underdense amorphous InGaZnO4 of density 5.24 g/cm³, Ga atom (bonded to 4 O; 3.94 Å from the defect) at interstitial H (charge -1; as a hydroxyl; nearest metals Zn at 2.4 Å, Zn at 2.4 Å, Ga at 2.7 Å, In at 3.0 Å and Zn at 3.4 Å); DFT-r2SCAN (remark: such values missed their lab check; a learned potential made the glass; metals trap two of the electrons, and in HSE06 such forms are almost never as stable as charge +1; includes a lasting rearrangement of the glass; the sign means little, as η is near 1); gallium-71 quadrupolar coupling C_Q -19.4 MHz; quadrupolar asymmetry 0.92
amorphous Ga-Zn oxide (Ga:Zn = 1:1), Ga atom (bonded to 4 O; 1.79 Å from the defect) at an O vacancy (charge +2; the missing O was bonded to 1 Ga and 2 Zn; nearest metals Ga at 1.8 Å, Zn at 2.1 Å, Zn at 2.2 Å, Ga at 3.2 Å and Zn at 3.5 Å); LAK on r2SCAN geometries (remark: such values missed their lab check; a learned potential made the glass; the sign means little, as η is near 1); gallium-71 quadrupolar coupling C_Q 28.7 MHz
amorphous In-Ga-Zn oxide (In:Ga:Zn = 3:1:1), Ga atom (bonded to 5 O at 1.81 to 2.02 Å), defect-free, quenched sample 1; DFT-r2SCAN (remark: such values missed their lab check; a learned potential made the glass); gallium-71 quadrupolar coupling C_Q 12.8 MHz; quadrupolar asymmetry 0.50
amorphous indium gallium zinc oxide with an atomic ratio of In:Ga:Zn = 2:1:1, Ga atom (neighbours O at 1.86, 1.87, 1.91, 1.92 and 2.18 Å; nearest metal Zn at 2.85 Å; 2.5 Å from the defect) at interstitial H (charge +1; as a hydroxyl; nearest metals Zn at 2.4 Å, Ga at 2.5 Å, In at 2.6 Å, In at 2.7 Å and In at 2.7 Å); LAK on r2SCAN geometries (remark: such values missed their lab check; a learned potential made the glass); gallium-71 quadrupolar coupling C_Q -16.2 MHz; quadrupolar asymmetry 0.34
a-In-Ga-O (cation ratio In:Ga = 1:5), Ga atom (bonded to 4 O; 3.74 Å from the defect) at an O vacancy holding one H (charge -1; as H on metal; the missing O was bonded to 3 Ga; nearest metals Ga at 2.1 Å, Ga at 2.2 Å, Ga at 2.3 Å, Ga at 3.1 Å and Ga at 3.7 Å); HSE06 on r2SCAN geometries (remark: such values missed their lab check; a learned potential made the glass; metals trap two of the electrons, and in HSE06 such forms are almost never as stable as charge +1; includes a lasting rearrangement of the glass); gallium-71 quadrupolar coupling C_Q -12.3 MHz
Ga2O3 with an amorphous structure, Ga atom (bonded to 5 O; 3.93 Å from the defect) at an O vacancy holding one H (charge +1; as H on metal; the missing O was bonded to 3 Ga; nearest metals Ga at 1.7 Å, Ga at 1.9 Å, Ga at 2.5 Å, Ga at 3.1 Å and Ga at 3.5 Å); LAK on r2SCAN geometries (remark: such values missed their lab check; a learned potential made the glass); gallium-71 quadrupolar coupling C_Q -12.5 MHz
amorphous In-Ga-Zn oxide (In:Ga:Zn = 1:4:1), Ga atom (bonded to 4 O at 1.80 to 1.87 Å) (the higher in coupling of 2 such), defect-free, quenched sample 2; DFT-r2SCAN (remark: such values missed their lab check; a learned potential made the glass); gallium-71 quadrupolar coupling C_Q 16.9 MHz; quadrupolar asymmetry 0.29
amorphous indium gallium zinc oxide with an atomic ratio of In:Ga:Zn = 4:2:3, Ga atom (bonded to 4 O; 2.44 Å from the defect) at an O vacancy holding one H (charge -1; as H on metal; the missing O was bonded to 2 In and 2 Ga; nearest metals In at 1.5 Å, Zn at 1.7 Å, In at 2.3 Å, Ga at 2.8 Å and Ga at 3.7 Å); LAK on r2SCAN geometries (remark: such values missed their lab check; a learned potential made the glass; metals trap two of the electrons, and in HSE06 such forms are almost never as stable as charge +1); gallium-71 quadrupolar coupling C_Q 19.6 MHz